Computed values

## hydroxylated monoclinic HfO2(-111), with 2.3 terminal OH and 2.3 bridging OH per nm², then modified (added HCl: 0.8 per nm²), recoil ejection of HfCl from the surface, kick along the outward normal to the group HfCl as a whole, which has 6 Hf-O bonds to the surface and whose Hf lies 2.41 Å below the highest atom, 1.31 nm² cell at 0 K
r2SCAN results
remark: not checked against measurements
frozen-atom removal energy (to take neutral HfCl far away with every atom frozen): 21.45 eV